Calculated properties

1. diffusion of Pd within the plane of the Σ3 (111)/[1-10] symmetric tilt GB of FCC Cu: r2SCAN (remark: this method missed its lab check) relative energy of substitutional Pd, referenced to the most stable Pd state there 0.00 eV, energy of the Pd–vacancy complex on Cu sites above the most stable Pd configuration there 1.12 eV
2. Pd diffusion along the coincidence-site-lattice interface between Ru(0001) and Ti-terminated TiN(111), 16:13 supercell match, relative rotation 13.9°, with the strain (0.3% and 0.3%) applied to TiN: r2SCAN (remark: this method missed its lab check; an idealized interface) relative energy of substitutional Pd, referenced to the most stable Pd state there 0.00 eV, energy of the Pd–vacancy complex on Ru sites above the most stable Pd configuration there 1.54 eV